Simulation summary

Formula & Space group & System & Theory & Remark & Result \\
\hline
CsTiO₆I & P312 & -3% biaxial strain parallel to (0001), zero out-of-plane strain & DFT-PBEsol & without LO-TO splitting & highest-frequency Γ mode without LO–TO splitting 696 cm⁻¹ \\
PdAg & Pmmn & - & DFT-PBEsol & - & bulk modulus B0 158 GPa \\
TaNi₆In & P6̄m2 & - & DFT-PBEsol & without LO-TO splitting & highest-frequency Γ mode without LO–TO splitting 283 cm⁻¹ \\
Zn₂Cd₂SSe₂Te & Amm2 & - & hybrid DFT (HSE06) & - & calculated electronic band gap 1.33 eV \\
Cu₂ZrP₂ & P3̄m1 & - & PET-OMAD-S (machine-learned potential) & - & atomic volume 15.0 Å3/atom \\
Li₂CdCl₂Br₂ & Cmmm & - & DFT-PBEsol & - & average electron effective mass 0.31 m_e \\
MgIn₂SiN₄ & I4̄2m & - & r2SCAN+D3(BJ)-ATM & - & heat of formation -0.72 eV/atom \\
Hf₂ZrTiO₈ & Cmm2 & ε_biax = -2.4% in the (001) plane & r2SCAN+rVV10 & - & calculated smallest direct gap 3.101 eV \\
C2H3AgClN & P21/m & at 6 GPa & DD-RSH-CAM & - & calculated smallest direct gap 5.314 eV \\
Ba₄PBr₅ & Immm & - & DFT-PBEsol & - & heat of formation -2.07 eV/atom \\
MnAg₂ & P4/nmm & - & DFT-PBEsol & not the ground state & density of states within about 0.2 eV of the Fermi energy 0.454 states/eV per atom; Voigt–Reuss–Hill shear modulus 47.49 GPa; Young's modulus (Voigt–Reuss–Hill average) 125.8 GPa; second-order elastic constant C11 201.4 GPa; second-order elastic constant C12 61.00 GPa; second-order elastic constant C13 101.5 GPa \\
ZnGaAlSO₃ & P1 & - & MS-PBEl & doubtful: it includes the strain energy of another functional's geometry & alloy formation enthalpy from the I4̄ parent compounds ZnGaAlS₄ and ZnGaAlO₄ 24.53 meV/atom \\
Lu₂In & P6₃/mmc & - & DFT (LDA) & - & density of states within about 0.2 eV of the Fermi energy 1.180 states/eV per atom \\
CaFe2O4-type SrIn₂O₄ & - & ε_biax = -0.8% in the (001) plane & DFT (r2SCAN) & without LO-TO splitting & highest-frequency Γ mode without LO–TO splitting 604 cm⁻¹ \\
CdH₄O₂Br₂ & C2/m & - & DFT-PBEsol & - & mean distance between the cadmium site and the 2 closest atoms 2.272 angstrom \\
Ba₂SrCaTe₄ & Cmmm & - & hybrid DFT (HSE06) & - & heat of formation -1.93 eV/atom \\
Sr2AlNbO6 & Fm-3m & +4.5% uniaxial strain along [111], other dimensions held & M08-HX & - & calculated smallest direct gap 7.427 eV \\
TiAu₂ & I4/mmm & +2.4% biaxial strain parallel to (100), zero out-of-plane strain & AM05 & - & density of states within about 0.2 eV of the Fermi energy 0.715 states/eV per atom; average Fermi velocity 2.047 10⁵ m/s; spin polarization near the Fermi level 28.22 %; max. atomic spin moment ms 0.286 μB \\
WMo₂S₂Se₄ & Cm & under uniaxial strain of +2.4% in the [010] direction & r2SCAN+D3(BJ) & - & atomic volume 19.9 Å3/atom \\
Ga3Al2PSb4 & R3m & - & PET-OMAD-S (machine-learned potential) & - & bulk modulus B0 53 GPa \\
Ag2HgSiS4 & I-42m & - & DFT-PBEsol & - & average electron effective mass 0.13 m_e \\
V₃Si₂Ge₄ & C2 & - & optB88-vdW & doubtful: it includes the strain energy of another functional's geometry & heat of formation -0.15 eV/atom \\
Na₄AgCl₅ & R3̄m & - & r2SCAN+D3(BJ)-ATM & - & atomic volume 21.5 Å3/atom \\
HfWRuC & P6̄m2 & - & SevenNet-l3i5 (machine-learned potential) & - & second-order elastic constant C44 62.43 GPa; Poisson's ratio (Voigt–Reuss–Hill average) 0.402; polycrystalline longitudinal sound velocity 4.823 km/s; polycrystalline transverse sound velocity 1.951 km/s; θD^el 273.5 K \\